Cd4OS3 [I-42m] by r2SCAN+rVV10 => E_form -0.9 eV/atom
tetragonal Ga3Zr [I4/mmm] by r²SCAN => E_form -0.5 eV/atom
triclinic BiHf2O8Y [P-1] by GGA-PBEsol => E_form -2.8 eV/atom
AlHf2N MAX phase by r²SCAN => E_form -1.2 eV/atom
YB2C4 [Cmcm] by GGA-PBEsol => E_form -0.3 eV/atom
cubic Mo4O12Sr3 [Im-3m] by r²SCAN => E_form -2.6 eV/atom
Lu3Zr4O12 [R3] by r²SCAN => E_form -3.7 eV/atom
orthorhombic B4MoNi2Ta3 [Amm2] by r²SCAN => E_form -0.6 eV/atom
tetragonal Mg4NaOs2Rh18Y13Zr2 [P4/mmm] by r²SCAN => E_form -0.7 eV/atom
cubic BN [F-43m] by r²SCAN => E_form -1.3 eV/atom; vs measured: formation enthalpy -266.1 kJ/mol (cubic (c-BN), 298 K)
La3Zn2Al3 [Cmcm] by r²SCAN => E_form -0.5 eV/atom
h-O3W [P6/mmm] by r²SCAN => E_form -2.3 eV/atom; vs measured: O3W (P21/c): formation enthalpy -843.4 kJ/mol
tetragonal Cu2OTi2Y2 [I4/mmm] by r²SCAN => E_form -1.0 eV/atom
monoclinic La2O7Y2 [C2/m] by r²SCAN => E_form -3.4 eV/atom
rhombohedral C2Ta3 [R-3m] by r²SCAN => E_form -0.7 eV/atom
cubic MgNSc3 [Pm-3m] by r²SCAN => E_form -0.9 eV/atom
rhombohedral LiN2OTa4 [R-3m], spin polarisation off by r²SCAN => E_form -1.0 eV/atom
cubic Fe4HfSb4Ti3 [P-43m] by r²SCAN => E_form -0.3 eV/atom
Ba4PbTi3O12 [Imm2] by r²SCAN => E_form -3.0 eV/atom
trigonal AgGa3Lu2 [P3m1] by r²SCAN => E_form -0.6 eV/atom
rhombohedral B6TiW2 [R-3m] by r²SCAN => E_form -0.6 eV/atom
MgTaOs2 [Fm-3m] by r²SCAN => E_form -0.2 eV/atom
B2 AlSc [Pm-3m] by r²SCAN => E_form -0.5 eV/atom
monoclinic BiLaO12Ta2Y2 [P2/c] by r²SCAN => E_form -3.1 eV/atom